1. ZrBi (space group Cmcm): DFT (r2SCAN) Drude plasma frequency 2.13 eV, Fermi velocity v_F (rms) 2.66 ×10⁵ m/s, electrical resistivity times electron MFP 31.1 ×10⁻¹⁶ Ω m², lowest plasma frequency ω_p 1.88 eV, maximum plasma frequency 2.40 eV, ρλ product along the best axis 25.7 ×10⁻¹⁶ Ω m²
2. Mn5SnBr12 (space group C2/m): r2SCAN+U+rVV10 energy above the hull (EAH) 17 meV per atom, crystallographic density D_x 4.45 g/cm³, E_form (SOC) -1.165 eV per atom